First-principles data

SnWMoS6 in Cm, sheet, 1 layer by HSE06+D3 => mean distance to the closest neighbouring atom 2.419 angstrom, distance between the outermost atomic planes 3.161 angstrom, cell length a 3.270 angstrom, b-axis lattice constant 17.43 angstrom
Mo2AlC in R3m, (11-20) surface, 4.5 Å film by DFT-r2SCAN => mean distance to the closest neighbouring atom 2.187 angstrom, film thickness (nucleus to nucleus) 3.062 angstrom, minimum atomic pair distance r<sub>min</sub> 1.968 angstrom
MnAuO<sub>3</sub>(100) surface in P2<sub>1</sub>/m, no. 11, 13.3 Å thick film by DFT-r2SCAN (remark: not the ground state) => mean distance to the closest neighbouring atom 1.886 angstrom, film thickness (nucleus to nucleus) 11.74 angstrom, minimum atomic pair distance r<sub>min</sub> 1.670 angstrom
Ba<sub>2</sub>NbN<sub>3</sub>(001) surface in C2/c, no. 15, 13.1 Å thick film by DFT-HSE06 => mean distance to the closest neighbouring atom 2.174 angstrom, film thickness (nucleus to nucleus) 11.60 angstrom, minimum atomic pair distance r<sub>min</sub> 1.849 angstrom
Y<sub>4</sub>AgAl<sub>3</sub>, (110) thin film, ~10 Å thick, outermost Al replaced by In by DFT-PBEsol => mean distance to the closest neighbouring atom 3.036 angstrom, distance between the outermost atomic planes 7.941 angstrom, distance from a substituent to the closest unsubstituted atom of the slab 3.084 angstrom
LiLuSTe(11-20) surface in P3m1, no. 156, 8.2 Å thick film by DFT-HSE06 => mean distance to the closest neighbouring atom 2.528 angstrom, film thickness (nucleus to nucleus) 6.832 angstrom, minimum atomic pair distance r<sub>min</sub> 2.344 angstrom
RuNiGeSi(001) surface in P2<sub>1</sub>, no. 4, 4.6 Å thick film by DFT-r2SCAN => mean distance to the closest neighbouring atom 2.351 angstrom, film thickness (nucleus to nucleus) 2.956 angstrom, minimum atomic pair distance r<sub>min</sub> 2.286 angstrom
LaPt<sub>2</sub>SnP(110) surface in P4/nmm, no. 129, 4.5 Å thick film by DFT-r2SCAN => mean distance to the closest neighbouring atom 2.616 angstrom, film thickness (nucleus to nucleus) 2.983 angstrom, minimum atomic pair distance r<sub>min</sub> 2.463 angstrom
ZrIr<sub>2</sub>Si, (001) thin film, approximately 10 Å thick, indexed in the ordered unit cell, with Ru on the outermost Ir sites by DFT-PBEsol => mean distance to the closest neighbouring atom 2.426 angstrom, distance between the outermost atomic planes 9.460 angstrom, distance from a substituent to the closest unsubstituted atom of the slab 2.296 angstrom
NiCuTe(110) surface in F-43m, no. 216, 4.1 Å thick film by DFT-PBEsol => mean distance to the closest neighbouring atom 2.361 angstrom, film thickness (nucleus to nucleus) 2.404 angstrom, minimum atomic pair distance r<sub>min</sub> 2.288 angstrom
AuGa(11-20) surface in P6<sub>3</sub>/mmc, no. 194, 7.7 Å thick film by DFT-r2SCAN => mean distance to the closest neighbouring atom 2.601 angstrom, film thickness (nucleus to nucleus) 5.655 angstrom, minimum atomic pair distance r<sub>min</sub> 2.593 angstrom
Ti<sub>4</sub>RuPd(101) surface in P4/mmm, no. 123, 5.8 Å thick film by DFT-r2SCAN => mean distance to the closest neighbouring atom 2.564 angstrom, film thickness (nucleus to nucleus) 4.876 angstrom, minimum atomic pair distance r<sub>min</sub> 2.398 angstrom
BaAgBiSe<sub>3</sub>(010) surface in P2<sub>1</sub>/m, no. 11, 8.5 Å thick film by DFT-HSE06 => mean distance to the closest neighbouring atom 2.764 angstrom, film thickness (nucleus to nucleus) 7.816 angstrom, minimum atomic pair distance r<sub>min</sub> 2.573 angstrom
LaTaN<sub>2</sub>O(010) surface in Pbcm, no. 57, 8.4 Å thick film by DFT-HSE06 => mean distance to the closest neighbouring atom 2.060 angstrom, film thickness (nucleus to nucleus) 7.546 angstrom, minimum atomic pair distance r<sub>min</sub> 1.852 angstrom
TaAs in P63/mmc, (11-20) surface, 10.0 Å film by DFT-r2SCAN => mean distance to the closest neighbouring atom 2.553 angstrom, film thickness (nucleus to nucleus) 8.898 angstrom, minimum atomic pair distance r<sub>min</sub> 2.455 angstrom
ScCuSe2 in C2/m, (110) surface, 11.1 Å film by DFT-HSE06 => mean distance to the closest neighbouring atom 2.442 angstrom, film thickness (nucleus to nucleus) 10.54 angstrom, minimum atomic pair distance r<sub>min</sub> 2.359 angstrom
SrNi2Si in Pmmn, (100) surface, 6.0 Å film by DFT-r2SCAN => mean distance to the closest neighbouring atom 2.434 angstrom, film thickness (nucleus to nucleus) 4.585 angstrom, minimum atomic pair distance r<sub>min</sub> 2.243 angstrom
La3Pt3P2, (001) film, about 8 Å thick (on the ordered crystal's own axes), with Au for the outermost Pt by DFT-PBEsol => mean distance to the closest neighbouring atom 2.723 angstrom, distance between the outermost atomic planes 5.943 angstrom, distance from a substituent to the closest unsubstituted atom of the slab 2.549 angstrom
CdZnO<sub>2</sub>(010) surface in Pna2<sub>1</sub>, no. 33, 13.7 Å thick film by DFT-HSE06 => mean distance to the closest neighbouring atom 1.996 angstrom, film thickness (nucleus to nucleus) 12.24 angstrom, minimum atomic pair distance r<sub>min</sub> 1.863 angstrom
Sr<sub>3</sub>Pd<sub>2</sub>As<sub>3</sub>(010) surface in Cmcm, no. 63, 11.2 Å thick film by DFT-r2SCAN => mean distance to the closest neighbouring atom 2.755 angstrom, film thickness (nucleus to nucleus) 9.937 angstrom, minimum atomic pair distance r<sub>min</sub> 2.475 angstrom
CsHg<sub>2</sub>GaSe<sub>4</sub>(100) surface in I222, no. 23, 13.3 Å thick film by DFT-HSE06 => mean distance to the closest neighbouring atom 2.593 angstrom, film thickness (nucleus to nucleus) 13.23 angstrom, minimum atomic pair distance r<sub>min</sub> 2.411 angstrom
RhAl<sub>3</sub>(0001) surface in P6<sub>3</sub>/mmc, no. 194, 15.5 Å thick film by DFT-r2SCAN => mean distance to the closest neighbouring atom 2.504 angstrom, film thickness (nucleus to nucleus) 14.17 angstrom, minimum atomic pair distance r<sub>min</sub> 2.457 angstrom
Ba<sub>6</sub>IrPt(10-10) surface in R-3, no. 148, 11.0 Å thick film by DFT-r2SCAN => mean distance to the closest neighbouring atom 3.002 angstrom, film thickness (nucleus to nucleus) 9.457 angstrom, minimum atomic pair distance r<sub>min</sub> 2.861 angstrom
V<sub>3</sub>Cr<sub>5</sub>(110) surface in P4/mmm, no. 123, 6.1 Å thick film by DFT-r2SCAN => mean distance to the closest neighbouring atom 2.420 angstrom, film thickness (nucleus to nucleus) 4.135 angstrom, minimum atomic pair distance r<sub>min</sub> 2.350 angstrom
V<sub>8</sub>Mo(101) surface in I4/mmm, no. 139, 8.5 Å thick film by DFT-r2SCAN => mean distance to the closest neighbouring atom 2.462 angstrom, film thickness (nucleus to nucleus) 7.158 angstrom, minimum atomic pair distance r<sub>min</sub> 2.381 angstrom
AuZn<sub>2</sub>Ga, (110) thin film, ~7 Å thick, outermost Au replaced by Hf by DFT-PBEsol => mean distance to the closest neighbouring atom 2.567 angstrom, distance between the outermost atomic planes 5.100 angstrom, distance from a substituent to the closest unsubstituted atom of the slab 2.605 angstrom
Cu<sub>3</sub>Sn(111) surface in Pm-3m, no. 221, 11.0 Å thick film by DFT-r2SCAN => mean distance to the closest neighbouring atom 2.612 angstrom, film thickness (nucleus to nucleus) 9.341 angstrom, minimum atomic pair distance r<sub>min</sub> 2.534 angstrom
ZrAu<sub>2</sub>Al<sub>2</sub>, (100) thin film, ~8 Å thick, outermost Al replaced by Sn by DFT-PBEsol => mean distance to the closest neighbouring atom 2.622 angstrom, distance between the outermost atomic planes 7.376 angstrom, distance from a substituent to the closest unsubstituted atom of the slab 2.725 angstrom
Co2Pd3Ni4 in C2/m, (001) surface, 5.5 Å film by DFT-PBEsol => mean distance to the closest neighbouring atom 2.442 angstrom, film thickness (nucleus to nucleus) 3.910 angstrom, minimum atomic pair distance r<sub>min</sub> 2.362 angstrom
Nb4Mn5Al in P4/mmm, (110) surface, 4.3 Å film by DFT-PBEsol => mean distance to the closest neighbouring atom 2.470 angstrom, film thickness (nucleus to nucleus) 2.977 angstrom, minimum atomic pair distance r<sub>min</sub> 2.439 angstrom
MoGe<sub>2</sub>(0001) surface in P6<sub>2</sub>22, no. 180, 11.2 Å thick film by DFT-r2SCAN => mean distance to the closest neighbouring atom 2.541 angstrom, film thickness (nucleus to nucleus) 9.255 angstrom, minimum atomic pair distance r<sub>min</sub> 2.478 angstrom
Ag<sub>4</sub>CuZn<sub>5</sub>(110) surface in P4/mmm, no. 123, 8.3 Å thick film by DFT-r2SCAN => mean distance to the closest neighbouring atom 2.638 angstrom, film thickness (nucleus to nucleus) 6.594 angstrom, minimum atomic pair distance r<sub>min</sub> 2.481 angstrom